{"compound": "monoclinic Hf2PtSe3Te3", "space_group": "Cm", "system": "-2% uniaxial strain along [010]", "method": "vdW-DF-C09", "calculated Eg^dir [eV]": 0.324}
{"compound": "Al2NP", "space_group": "P3m1", "method": "rSCAN", "calculated Eg^dir [eV]": 0.232}
{"compound": "monoclinic MgV2O6", "space_group": "C2/m", "system": "-3.6% uniaxial strain along [100], other dimensions held", "method": "r²SCAN", "remark": "doubtful: a label or description may not fit the structure that was computed", "calculated Eg^dir [eV]": 3.124}
{"compound": "trigonal ordered MgS0.5Se0.5", "space_group": "P3m1", "method": "mTASK", "calculated Eg^dir [eV]": 6.090}